DFT results

Task: estimate the r2SCAN+rVV10 result for tetragonal Cs2PdI6 (I4/mmm).
Answer: ρ 5.20 g cm⁻³, energy above the convex hull of competing phases 16 meV atom⁻¹ and cohesive energy per atom 2.56 eV atom⁻¹

Experiment gives K2Se3 (Cmc21) a density of 3.31 g/cm³ (directly measured, not X-ray density).
Task: estimate the r2SCAN+rVV10 result for K2Se3 (Cmc21).
Answer: ρ 3.51 g cm⁻³, energy above the convex hull of competing phases -40 meV atom⁻¹ and cohesive energy per atom 2.95 eV atom⁻¹

Task: estimate the DFT-r2SCAN result for orthorhombic InTiTaN4 (Ima2).
Answer: ρ 7.73 g cm⁻³, energy above the convex hull of competing phases 18 meV atom⁻¹ and cohesive energy per atom 5.94 eV atom⁻¹

Q: What does r2SCAN+rVV10 give for orthorhombic ordered Sn2.5Si0.5O6P (Iba2)?
A: The ρ is 4.53 g cm⁻³ and the cohesive energy per atom is 5.21 eV atom⁻¹.

Q: What does DFT-r2SCAN give for cubic MgRhAs (F-43m)?
A: The ρ is 6.41 g cm⁻³, the energy above the convex hull of competing phases is 231 meV atom⁻¹, the cohesive energy per atom is 3.82 eV atom⁻¹ and the N(E_F) is 0.62 per eV per atom.

Task: estimate the DFT-r2SCAN result for cubic Ti6IrIn (Pm-3).
Answer: ρ 7.42 g cm⁻³, energy above the convex hull of competing phases 45 meV atom⁻¹, cohesive energy per atom 5.06 eV atom⁻¹ and N(E_F) 1.20 per eV per atom

Task: estimate the DFT-r2SCAN result for trigonal Hf2N2Te (P-3m1).
Answer: ρ 10.41 g cm⁻³, cohesive energy per atom 6.54 eV atom⁻¹ and N(E_F) 0.096 per eV per atom

Q: What does r2SCAN+rVV10 give for tetragonal MgGa2Te4 (I-4)?
A: The ρ is 5.01 g cm⁻³, the energy above the convex hull of competing phases is -5 meV atom⁻¹ and the cohesive energy per atom is 3.13 eV atom⁻¹.